DFT results

According to HSE06+D3, a sheet of H4NI (P4/nmm) (2 layers) has a computed smallest direct gap of 5.141 eV.
According to HSEsol, a neutral Zn interstitial in BaSrZn2SiSn (P3m1) (24-atom cell) has a density of states within about 0.4 eV of the Fermi level of 0.256 states/eV per atom.
At the AM05 level, V(Cs)^{0} in monoclinic CsBe2I5 (C2) (cell size N_atoms = 32) (remark: doubtful: the moment doesn't fit the electron count, so bands are partly filled on this k-mesh) shows a computed widest gap near the Fermi level of 4.044 eV and a computed gap between filled and empty levels of 0.000 eV.
At the HSE06 level, trigonal SrBeAsH (11-20) (P3m1) (5.9 Å slab) shows an electron affinity of 2.71 eV.
At the v2-sregTM level, monoclinic ZrNbTe4 (C2/m) shows a density of states within about 0.2 eV of the Fermi level of 0.564 states/eV per atom.
At the PBEsol level, trigonal LaCu2P2 (P-3m1) shows a density of states within about 0.2 eV of the Fermi level of 0.567 states/eV per atom, a shear modulus (Hill average) of 38.54 GPa, a Young's modulus (Hill average) of 103.3 GPa, an elastic constant C11 of 171.1 GPa, an elastic constant C12 of 66.71 GPa and an elastic constant C13 of 74.34 GPa.
According to PBEsol, S substituting for O (site 3 of 3) in Lu2Ge2O7 (C2/m) (1 in 21) has a substitution energy of 3.00 eV.
According to PBEsol, Ga(Si) (site 2 of 2) in monoclinic Hf3Si3N8 (C2) (1 in every 6 substituted) has a computed widest gap near the Fermi level of 1.826 eV and a computed gap between filled and empty levels of 0.000 eV.
At the r²SCAN+SOC level, tetragonal CaPt2GaSn (P4/nmm) shows a density of states within about 0.2 eV of the Fermi level of 0.537 states/eV per atom.
At the r²SCAN+SOC level, Co(i)^{0} in trigonal Co2Ga3 (P-3m1) (30-atom supercell, Ga-rich conditions) (remark: doubtful: it includes the strain energy of another functional's geometry) shows a formation energy of 0.01 eV.
According to PBEsol, hexagonal Co12HfTiSi8 (P-6m2) has a volume of 11.4 Å³ per atom.
At the HISS level, La(Sr) (14-fold site) in hexagonal Sr5As3 (P63/mcm) (1 in every 30 substituted) shows a density of states within about 0.4 eV of the Fermi level of 0.193 states/eV per atom.